{"formula": "VNiSi", "sg": "C2/m", "case": "on the lattice of TaNiSi", "xc": "r²SCAN", "average nearest-neighbour interatomic distance [angstrom]": 2.353, "average distance from the V site to its 16 nearest neighbors [angstrom]": 2.884}
{"formula": "tetragonal B4CO4", "sg": "I-4", "xc": "PET-OMAD-S (machine-learned potential)", "remark": "without LO-TO splitting", "highest Γ-point phonon frequency [cm⁻¹]": 1169}
{"formula": "tetragonal MnRe3Ga4Si4 (manganese rhenium gallium silicide)", "sg": "I4mm", "case": "-1.5% uniaxial strain along [110]", "xc": "PBEsol", "atomic volume [Å³ per atom]": 13.1}
{"formula": "orthorhombic VRuPtAu intermetallic", "sg": "Pmmm", "xc": "r²SCAN", "remark": "doubtful", "atomic volume [Å³ per atom]": 14.9}
{"formula": "monoclinic Cd3PCl3", "sg": "Pm", "xc": "r2SCAN+SOC", "calculated minimum direct energy gap [eV]": 1.637}
{"formula": "monoclinic MgCu2SnTeSe3", "sg": "Cm", "xc": "SOGGA11-X", "calculated minimum direct energy gap [eV]": 2.731}
{"formula": "LuScIn", "sg": "P4/nmm", "xc": "vdW-DF-cx", "density of states within about 0.2 eV of the Fermi energy [states/eV per atom]": 1.203}
{"formula": "triclinic CuPbGeAs3", "sg": "P1", "xc": "HSE06", "atomic volume [Å³ per atom]": 24.6}
{"formula": "tetragonal TiAu4 intermetallic", "sg": "I4/m", "xc": "PBEsol+SOC", "density of states within about 0.2 eV of the Fermi energy [states/eV per atom]": 0.676}
{"formula": "rhombohedral Al4C3", "case": "-1.5% uniaxial strain along [1-100]", "xc": "HSE06", "calculated minimum direct energy gap [eV]": 2.894}
{"formula": "cubic HfAuPtZn intermetallic", "sg": "F-43m", "xc": "PBEsol", "Poisson's ratio (Hill)": 0.458, "isotropic aggregate VP [km/s]": 3.512, "transverse elastic wave velocity in the polycrystal [km/s]": 0.981, "Debye temperature from elastic constants [K]": 130.5}
{"formula": "orthorhombic CsBi2F7 (cesium bismuth fluoride)", "sg": "Cmmm", "case": "+1.5% uniaxial strain along [001], other dimensions held", "xc": "HSE06", "calculated band gap [eV]": 4.80}
{"formula": "monoclinic HfSn2PtS8 (hafnium tin platinum sulfide)", "sg": "C2/m", "xc": "PBEsol", "atomic volume [Å³ per atom]": 22.2}
{"formula": "Sn4SiGe3", "sg": "Cm", "case": "+1% uniaxial strain along [001]", "xc": "SOGGA", "atomic volume [Å³ per atom]": 27.9}
{"formula": "Sr2Au2ZnSi5", "sg": "Amm2", "case": "-1% uniaxial strain along [100]", "xc": "MACE-MPA-0 (machine-learned potential)", "strain energy Es [meV/atom]": 0.348, "uniaxial normal stress (compression negative) [GPa]": -0.554}
{"formula": "Al3GaGeSb2Te", "sg": "Cm", "xc": "PBEsol", "remark": "doubtful", "total (electronic + ionic) dielectric constant": 15.1}
{"formula": "monoclinic BaSr2Cd2O5 (barium strontium cadmium oxide)", "sg": "C2/m", "xc": "HISS+SOC", "remark": "doubtful", "hole effective mass mh* harmonically averaged over directions [m_0]": 1.601}
{"formula": "tetragonal MgLa2SiO6", "sg": "I4/m", "case": "-2.4% biaxial strain in the (001) plane", "xc": "HSE06", "calculated minimum direct energy gap [eV]": 4.837, "strain energy Es [meV/atom]": 15.79, "half-trace of the in-plane stress tensor (compression negative) [GPa]": -9.834}
{"formula": "rhombohedral Ti3O (titanium oxide)", "sg": "R-3c", "xc": "r²SCAN", "remark": "without LO-TO splitting", "highest Γ-point phonon frequency [cm⁻¹]": 538}
{"formula": "cubic MgTiF6 (magnesium titanium fluoride)", "sg": "Fm-3m", "case": "on the lattice of MgZrF6", "xc": "DD-RSH-CAM", "calculated minimum direct energy gap [eV]": 11.37}
{"formula": "tetragonal MgMnPd4Au2N2", "sg": "I4/mmm", "xc": "PBEsol", "remark": "not the ground state", "incompressibility [GPa]": 179}
{"formula": "Mn3Co4Zn", "sg": "R-3m", "xc": "r²SCAN", "density [g/cm^3]": 8.249, "average nearest-neighbour interatomic distance [angstrom]": 2.462, "unit-cell parameter a [angstrom]": 4.049, "c-axis lattice parameter [angstrom]": 19.82, "average Mn-site bond length (first coordination sphere) [angstrom]": 2.605}
{"formula": "Sr2Al2Si2P5N", "sg": "P1", "xc": "PBEsol", "Debye temperature from elastic constants [K]": 388.9}
{"formula": "SrCa2Ga4", "sg": "Immm", "case": "+3.6% biaxial strain in the (001) plane, other dimensions held", "xc": "PBEsol", "remark": "doubtful: the k-mesh, or the interpolation on it, may be too coarse; without LO-TO splitting", "highest Γ-point phonon frequency [cm⁻¹]": 194}
{"formula": "tetragonal Zr2RuZn intermetallic", "sg": "P4/mmm", "case": "on the lattice of Ti2RuZn", "xc": "r²SCAN", "room-temperature resistivity [uOhm cm]": 15.2}
{"formula": "monoclinic NiNb intermetallic", "sg": "P21/m", "xc": "HSE06", "incompressibility [GPa]": 204}
{"formula": "monoclinic CaNb2O6 (calcium niobium oxide)", "sg": "C2/m", "xc": "HSEsol", "calculated band gap [eV]": 5.32}
{"formula": "orthorhombic RuCoAl intermetallic", "sg": "Cmcm", "case": "-0.8% biaxial strain in the (001) plane", "xc": "r²SCAN", "density of states within about 0.2 eV of the Fermi energy [states/eV per atom]": 0.655, "spin polarization near the Fermi level [%]": -45.10, "largest single-site spin moment (m_max) [Bohr magnetons]": 2.081, "strain energy Es [meV/atom]": 2.044, "half-trace of the in-plane stress tensor (compression negative) [GPa]": -3.123}
{"formula": "tetragonal MnAlSi (manganese aluminum silicide)", "sg": "I4/mmm", "case": "on the lattice of MnGaSi", "xc": "HSE06", "remark": "without LO-TO splitting", "highest Γ-point phonon frequency [cm⁻¹]": 522}
{"formula": "rhombohedral ordered InAs0.8Sb0.2", "sg": "R3m", "case": "at 1.5 GPa", "xc": "HSE06", "calculated band gap [eV]": 0.00}
{"formula": "ringwoodite (Mg2SiO4)", "case": "+1% biaxial strain in the (110) plane", "xc": "r²SCAN", "strain energy Es [meV/atom]": 2.379, "half-trace of the in-plane stress tensor (compression negative) [GPa]": 4.021}
{"formula": "C3BrN", "sg": "P21/m", "case": "at 3 GPa", "xc": "LDA", "atomic volume [Å³ per atom]": 14.3}